[PET-OMAD-S (machine-learned potential)] Bi3Ag4Zn4Sb (I4mm, no. 107): bulk modulus = 68 GPa
[rev-vdW-DF2] cubic nickel monoxide: bulk modulus = 169 GPa [experiment: bulk modulus 196 GPa (NaCl type, mean cation polyhedral modulus, equals crystal's by symmetry)]
[DFT (PBEsol)] Ni2RuSi4 (R-3m, no. 166): bulk modulus = 180 GPa
[DFT (PBEsol)] VNb11 (Cmmm, no. 65): bulk modulus = 182 GPa
[r2SCAN meta-GGA] Au5PtMnFe (Pmm2, no. 25): bulk modulus = 152 GPa
[PET-OMat-S (machine-learned potential)] ZrSi2 (zirconium disilicide) (P6_422, no. 181): bulk modulus = 120 GPa
[PET-OMat-S (machine-learned potential)] Ti2Co2Ag (P4/mbm), on the lattice of Hf2Co2Ag: bulk modulus = 73 GPa
[DFT (PBEsol)] CdPbSn2Se4 (Cmmm, no. 65): bulk modulus = 59 GPa
[PET-OMat-S (machine-learned potential)] Sn2ZnCa4 (R-3m, no. 166): bulk modulus = 32 GPa
[SevenNet-l3i5 (machine-learned potential)] PtNb2Hf3 (Cmmm, no. 65): bulk modulus = 145 GPa
[DFT (PBEsol)] SbInO3 (Pnma, no. 62): bulk modulus = 125 GPa
[SevenNet-l3i5 (machine-learned potential)] Sn2Ni4MgSr (R-3m, no. 166): bulk modulus = 76 GPa
[PET-OMat-S (machine-learned potential)] Fe5BGe2 (I4/mcm), on the lattice of Fe5BSi2: bulk modulus = 236 GPa
[SevenNet-l3i5+D3(BJ) (machine-learned potential)] YMgNaI6 (P312, no. 149), lattice fixed to that of NaMgBiI6: bulk modulus = 19 GPa
[BEEF-vdW] CdSr2SeO6 (Fm-3m, no. 225), lattice fixed to that of Ba2CdSeO6: bulk modulus = 82 GPa
[PET-MAD-S 1.6 (machine-learned potential)] ordered Hg0.4Cd0.6S0.2Se0.8 (R3m, no. 160): bulk modulus = 49 GPa